Calculated properties

Crystal & Space group & Case & Theory & Remark & Result & lab value \\
\hline
W2GaC & R3m & +2.4% biaxial strain in the (0001) plane & rMS-RPBEl & - & density of electronic states g(E) within roughly 0.2 eV on either side of the Fermi level 0.576 states/eV per atom; Fermi-surface average of v$_F$ 5.101 10⁵ m/s; average in-plane stress (σ$_{xx}$ + σ$_{yy}$)/2 (tensile > 0) 4.661 GPa & - \\
CsRbNaAlH6 & F-43m & -0.5% biaxial strain in the (001) plane & LDA & - & theoretical E$_{gap}$ 2.1 eV & - \\
YAl$_3$N$_4$ & I$\bar{4}$2m, #121 & - & SevenNet-l3i5 (machine-learned potential) & - & E$_{form}$ -1.3 eV atom⁻¹ & - \\
CdZn$_3$S$_2$Se$_2$ & Amm2, #38 & at the lattice parameters of MgZn$_3$S$_2$Se$_2$ & WC & - & theoretical smallest valence-to-conduction band gap at the same k-point 1.112 eV & - \\
AlB$_4$N$_4$P & R3m, #160 & applied [11$\bar{2}$0]–[1$\bar{1}$00] shear of +1.2% & PET-OMat-S (machine-learned potential) & - & E$_{strain}$ 0.487 meV atom⁻¹; shearing stress 1.732 GPa & - \\
α-PbO2-type MgH$_2$ & - & relaxed from the Pbcn phase & RPA@r2SCAN & - & E$_{form}$ -0.3 eV atom⁻¹ & MgH2 (α, rutile, P42/mnm): formation enthalpy -73.2 kJ/mol \\
Sr$_6$Ca$_2$N$_4$Se & R3m, #160 & +1.6% equibiaxial strain in (0001) & r2SCANh & - & theoretical E$_{gap}$ 0.9 eV & - \\
HfSn$_2$O$_6$ & P$\bar{3}$1m, #162 & +1.2% [0001] uniaxial strain & PET-MAD-S 1.6+D3(BJ) (machine-learned potential) & without LO-TO splitting & maximum zone-center phonon frequency (no LO-TO splitting) 735 cm^-1 & - \\
Hf$_6$MoWCo$_4$ & I4/mmm, #139 & - & vdW-DF-C09 & - & density of electronic states g(E) within roughly 0.4 eV on either side of the Fermi level 0.862 states/eV per atom & - \\
As1 Rb1 S2 & Cc & +2% biaxial (010) strain at constant perpendicular cell length & HSE06 & - & theoretical E$_{gap}$ 2.8 eV & - \\
Ru3As7P5 & P1 & +2% uniaxial strain along [010] & r2SCAN & doubtful & average high-frequency dielectric constant 17.73; orientationally averaged refractive index in the long-wavelength limit 4.211 & - \\
LiTaRuSn & F$\bar{4}$3m, #216 & - & PET-MAD-S 1.6+D3(BJ) (machine-learned potential) & - & isotropic aggregate V$_P$ 5.001 km/s; S-wave velocity of the polycrystalline material 2.520 km/s; θ$_D$ from the mean sound velocity 339.3 K & - \\